First-principles data

ordered InP0.4As0.6 (#44)
functional: PET-OMat-S (machine-learned potential)
heat of formation: -0.23 eV atom⁻¹

lead nickel iodide PbNiI4 (#12)
functional: rev-vdW-DF2
heat of formation: -0.61 eV atom⁻¹

ordered CdSn0.5Si0.5O3 (#146)
functional: r2SCAN+D3(BJ)
remark: doubtful: it includes the strain energy of another functional's geometry
heat of formation: -1.89 eV atom⁻¹

SiO2 (Pna21)
functional: SCAN
remark: doubtful: it includes the strain energy of another functional's geometry
heat of formation: -3.07 eV atom⁻¹
observed: SiO2 (amorphous): formation enthalpy = -903.49 kJ/mol, or -3.1213 eV/atom (298.15 K)

ordered Pd2Ge0.5Si0.5 (#12)
functional: DFT (PBEsol)
heat of formation: -0.56 eV atom⁻¹

LuVAs2Cl2 (Pm), sheet, 1 layer
functional: PET-OMat-S (machine-learned potential)
remark: doubtful: it includes the strain energy of another functional's geometry
heat of formation: -0.94 eV atom⁻¹

ordered In0.5GaAl0.5O3 (#8)
functional: RPBE
remark: doubtful: it includes the strain energy of another functional's geometry
heat of formation: -1.80 eV atom⁻¹

ordered ScAl1.5Ga0.5 (#166)
functional: DFT (PBEsol)
heat of formation: -0.53 eV atom⁻¹

BiS4Sb3Se2 (#8)
functional: PET-OMAD-S+D3(BJ) (machine-learned potential)
heat of formation: -0.37 eV atom⁻¹

hafnium vanadium telluride HfVTe4 (#10)
functional: PET-OMat-S (machine-learned potential)
remark: doubtful: it includes the strain energy of another functional's geometry
heat of formation: -0.53 eV atom⁻¹

ordered Na0.5Li0.5NbO3 (#146)
functional: DFT-LDA
remark: doubtful: it includes the strain energy of another functional's geometry
heat of formation: -2.86 eV atom⁻¹

NaSbSeTe (#31), nanosheet, 1-layer-thick film
functional: PBE+D3(BJ)
heat of formation: -0.47 eV atom⁻¹